First-principles data

amorphous SiO2 with 2.1 OSiMe3 and 2.1 OH per nm², etch step (*O)3Si(OSi(CH3)3) + HF(g) + HF(g) → (*O)2SiF(OSi(CH3)3) + *OH + HF(g) (HF breaking the Si-O back bond, with a second HF as the proton's relay), at the Si that starts bonded to O at 1.60, O at 1.60, O at 1.66 and O at 1.66 Å, whose 1.66 Å bond breaks, 1.45 nm² cell by r2SCAN+rVV10 (remark: one patch of a glass that a learned potential made; one site of one small amorphous model; the reference surface relaxed to a lower form) → charge q on the reacting O at the TS geometry by Hirshfeld partitioning -0.20 e, slab HOMO energy vs. vacuum after reaction, with any gas-phase product removed -6.88 eV, lowest unoccupied energy level of the slab relative to vacuum after the reaction step and removal of any gaseous product -1.06 eV, outward surface dipole change per cell from before to after the step, with any gas-phase product removed 0.16 e Å